First-principles data

[r2SCAN+rVV10] beta-trigermanium tetranitride (No. 176), iron incorporated on the germanium sublattice, 1 in 18: substitution energy = 2.13 eV
[r²SCAN] β-Ti₃Au, hafnium incorporated on the titanium sublattice, 1 in 24: substitution energy = 0.25 eV